{"formula": "clean adatom-covered Ge(111)-(2×2) surface", "case": "reaction SiCl4(g) → SiCl3* + Cl* (dissociative adsorption; SiCl3 goes to the Ge rest atom and Cl to the Ge adatom) at an adatom and the nearest rest atom (bare Ge and bare Ge), cell cross-section 1.66 nm² parallel to the surface", "xc": "transition-state theory on HSE06-D3(BJ)//r²SCAN+rVV10", "remark": "r2SCAN+rVV10 missed its lab check on barriers", "log10 of the rate of crossing the barrier in s⁻¹ (from the gas at 1 Torr, per free site, 300 °C)": 1.7, "log10 of the rate of crossing the barrier in s⁻¹ (from the gas at 1 Torr, per free site, 400 °C)": 1.7, "log10 of the rate of crossing the barrier in s⁻¹ (from the gas at 1 Torr, per free site, 500 °C)": 1.6, "log10 of the rate constant of crossing the barrier in s⁻¹ (from the adsorbed state, 300 °C)": 7.1, "log10 of the rate constant of crossing the barrier in s⁻¹ (from the adsorbed state, 400 °C)": 7.8, "log10 of the rate constant of crossing the barrier in s⁻¹ (from the adsorbed state, 500 °C)": 8.3}
{"formula": "SiO₂(101) (α-cristobalite, 4.9 single silanols/nm²)", "case": "reaction O-AlEt2* + N2O → O-AlEt(OEt)* + N2 (oxidant's insertion; following O-H* + AlEt3 → O-AlEt2* + C2H6; the grafted Al is bonded to one O and one OH of the surface), calculated in a cell of 1.63 square nanometers", "xc": "transition-state theory on r²SCAN+rVV10", "remark": "not checked against measurements", "log10 of the rate of crossing the barrier in s⁻¹ (from the gas at 1 Torr, per free site, 100 °C)": -13.5, "log10 of the rate of crossing the barrier in s⁻¹ (from the gas at 1 Torr, per free site, 200 °C)": -10.2, "log10 of the rate of crossing the barrier in s⁻¹ (from the gas at 1 Torr, per free site, 300 °C)": -7.9, "log10 of the rate of crossing the barrier in s⁻¹ (from the gas at 1 Torr, per free site, 400 °C)": -6.4, "log10 of the rate constant of crossing the barrier in s⁻¹ (from the adsorbed state, 100 °C)": -6.9, "log10 of the rate constant of crossing the barrier in s⁻¹ (from the adsorbed state, 200 °C)": -2.9}